According to HSE06, Sn2ClF3 (space group Cmcm) has a calculated band gap of 3.71 eV.

According to r2SCAN+rVV10, TlPSe2S (space group Immm) has a calculated band gap of 1.26 eV.

At the HSE06 level, PbSnS2 (space group Pmc2_1) shows a calculated band gap of 1.18 eV. Experimentally, PbSnS2 (Pnma) has an optical gap of 1.05 eV.

At the HSE06 with spin-orbit coupling level, Ag2BrCl (space group R-3m) shows a calculated band gap of 2.05 eV.